Simulation summary

formula & case & theory & remark & result \\
\hline
a free-standing (101) film of 8 cation layers cut from polar orthorhombic (Pca21) HfO2 & polar axis c, with 5 H2O taken up on each face per 36 Å² cell & r²SCAN+rVV10 & not checked against measurements; it may have no barrier to the lower form; some molecules are loosely bound and turn easily; sensitive to the arrangement of H; only metastable; the k-mesh can miss a band edge & ionisation energy (polarization's positive face) 4.99 eV; ionisation energy (polarization's negative face) 8.01 eV; electron affinity (polarization's positive face) 1.70 eV; electron affinity (polarization's negative face) 4.72 eV; computed band gap (counting any surface states) 3.29 eV \\
a free-standing (110) film of 12 cation layers cut from monoclinic (P21/c) ZrO2 & bare & one-shot HSE06 on r²SCAN+rVV10 orbitals and geometries & not checked against measurements; the k-mesh can miss a band edge & ionisation energy (mean of both faces) 6.79 eV; electron affinity (mean of both faces) 1.46 eV; computed band gap (counting any surface states) 5.32 eV \\
a free-standing (001) film of 6 cation layers cut from polar orthorhombic (Pca21) Hf0.5Zr0.5O2 & polar axis c, Hf and Zr in alternate planes, with 2 H2O taken up on each face and 1 × (H⁺ taken off on the positive face and H⁺ added on the negative face) per 26 Å² cell & HSE06 on r²SCAN+rVV10 geometries & this method missed its lab check; sensitive to the arrangement of H; the k-mesh can miss a band edge & ionisation energy (from the bulk band edge, polarization's positive face) 6.80 eV; ionisation energy (from the bulk band edge, polarization's negative face) 6.14 eV \\